Computed values

When an O atom (bonded to 1 Ga and 3 Zn; 3.46 Å from the defect) (the higher in coupling of 2 such) at an O vacancy holding two H (charge +2; as one H on metal and a hydroxyl; the missing O was bonded to 2 Ga and 1 Zn; nearest metals Ga at 1.9 Å, Ga at 1.9 Å, Ga at 2.9 Å, Zn at 3.0 Å and Zn at 3.3 Å) in amorphous Ga-Zn oxide (Ga:Zn = 1:2) is calculated with LAK on r2SCAN geometries (remark: such values missed their lab check; a learned potential made the glass), the quadrupole coupling C_Q of ¹⁷O is -1.98 MHz.

We ran HSE06 on r2SCAN+rVV10 geometries on a T-phase (P42/nmc) HfO2 (100) film with 3 layers of metal ions and vacuum on both sides (indices based on a 3.6 × 3.6 × 5.2 Å unit cell, bare surfaces) (remark: not checked against measurements; the film left that phase as it relaxed, and what it became depends on the search) and found that its magnitude of the difference between its faces' vacuum levels is 0.54 eV.